Computed values

We ran RPBE//rev-vdW-DF2 on CCCCC* dissociation to CCCC* + C* on MnP-type RhSi(011) (Si termination, b < a < c setting) (remark: not checked against measurements) and found that its energy of reaction with all species adsorbed separately is 0.73 eV.
When gaseous Nb(NtBu)F3 (name: (tert-butylimido)trifluoroniobium) is calculated with ωB97M-V//ωB97X-D3(BJ) (remark: not checked against measurements), the IP_vert is 10.02 eV, the adiabatic ionization energy (AIE) is 9.39 eV, the adiabatic electron affinity (AEA) is 0.88 eV and the VDE of the anion is 1.97 eV.
We ran dielectric-dependent range-separated hybrid r2SCAN on Nb on W's site in free-standing monolayer WS2 (2H) under 2% biaxial tension (remark: such values missed their lab check) and found that its (0/-) acceptor level above the valence band is 0.91 eV, its (0/-) acceptor level below the conduction band is 1.51 eV and its absolute (0/-1) transition level (vacuum level = 0) is -5.41 eV.
We ran HSE06 (relaxed in HSE06) + transition-state theory with r2SCAN prefactors on interstitial H in non-crystalline Ga₂O₃ (180-atom cell, configuration 7) (remark: a learned potential made the glass; the activation energy is too high, to judge by measurements) and found that its activation energy of the defect's diffusivity at charge +1, 100 to 400 °C is 1.17 eV and its log10 of the pre-exponential factor of the diffusion coefficient in cm²/s, q = +1, from 100 to 400 °C is -2.0.
We ran ωB97M-V/C-PCM//B3LYP-D4 on the aqueous cleavage of the Si-Si bond of SiH2-SiH2 in the ring SiH2(SiH2)5 (a cluster model of amorphous silicon) by water (3 further explicit waters, in pure water, associative path) (remark: this method missed its lab check) and found that its activation free energy at 25 °C (largest rise from the reactants or any earlier minimum) is 144.6 kJ/mol and its base-10 logarithm of the per-bond Eyring rate (s⁻¹) in neat water at 25 °C is -12.5.
We ran HISS on a Mg-on-Hf substitution (MgHf) in baddeleyite-type HfO₂ (μ_tot(q = +1) = 1 μB, μ_tot(q = 0) = 0 μB) (remark: the same atoms are lower as another defect) and found that its generalized coordinate change ΔQ, charge states +1/0 is 3.00 amu^½ Å and its maximum atomic displacement between charge states +1 and 0 is 0.22 Å.
When Si2H6 adsorbed on H-passivated Si(100)-2×1 with each dimer atom bonded to one H (1.18 nm² periodic slab model) is calculated with HSE06-D3(BJ)//r2SCAN+rVV10 (remark: not checked against measurements), the adsorption energy for molecular (undissociated) adsorption, negative if favorable is -0.53 eV.
When the reaction [C6H6N]* + Ru(tmm)(CO)3 → [C6H6N]Ru(tmm)(CO)2* + CO (Ru(tmm)(CO)3 = tricarbonyl(trimethylenemethane)ruthenium) at a full inhibitor layer of aniline (bound by aniline + OH* → C6H6N* + H2O; 2.7 per nm²), less one molecule per cell, on a-TiO₂ slab with 4.1 surface OH per nm² (1.46 nm² slab cell, gas phase at 10 Pa) is calculated with transition-state theory on HSE06-D3(BJ)//r2SCAN+rVV10 (remark: not checked against measurements; from a constrained structure, not a true saddle; one patch of a glass that a learned potential made; with estimated vibrations), the log10 of the net rate per site in s⁻¹ at 150 °C, for this reaction in the absence of competing ones is -16.4, the log10 of the net rate per site in s⁻¹ at 250 °C, for this reaction in the absence of competing ones is -13.4 and the log10 of the net rate per site in s⁻¹ at 350 °C, for this reaction in the absence of competing ones is -11.4.
We ran PBEsol on HSE06 geometries on the O interstitial (Oᵢ) in wurtzite AlN [P6₃mc] (charge -1, spin 1/2, about Cs symmetry, nucleus: Al with 4 N at 1.84 to 1.89 Å, 3.68 Å from the atom with the most spin, mean of 2 alike) (remark: this charge is never the stable one; the isotropic part lacks core polarization) and found that its ²⁷Al Fermi contact coupling A_iso is 3.03 MHz and its ²⁷Al dipolar hyperfine coupling b (A∥ = a_iso + 2b) is 1.26 MHz.
When gaseous YI (name: yttrium monoiodide) is calculated with B2GP-PLYP-D3(BJ)//ωB97X-D3(BJ) (remark: not checked against measurements), the IP_vert is 6.34 eV and the adiabatic ionization energy (AIE) is 6.36 eV.
We ran PBEsol on Ca-doped rocksalt Al₀.₆₇Sc₀.₃₃N with 18.8% cation substitution and charge-compensating vacancies on 6.25% of the nitrogen sites (relaxed lattice parameters and positions (zero stress), one Al₂₃Sc₁₆Ca₉N₄₅ SQS, no configurational averaging) (remark: not checked against measurements) and found that its lattice parameter a is 4.436 Å.
When a freestanding (001)-oriented tetragonal ZrO₂ (P42/nmc) thin film with a thickness of 6 cation layers (indexed with a = 3.6 Å, b = 3.6 Å, c = 5.2 Å, 1 × (O → 2 F) per 26 Å² surface cell on each side) is calculated with r2SCAN+rVV10 (remark: not checked against measurements; the film left that phase as it relaxed, and what it became depends on the search), the surface excess energy per unit area, averaged over the top and bottom surfaces and referenced to the crystal and free HF and H₂O at 0 K is -0.025 J m⁻², the excess energy over the bulk monoclinic (P21/c) polymorph and free HF and H₂O molecules at 0 K is 54.1 meV per cation, the ΔE per O → 2 F exchange vs. the bare slab (HF in, H₂O out, negative if favorable) is -2.700 eV and the absolute vacuum-level difference between the two surfaces is 0.00 eV.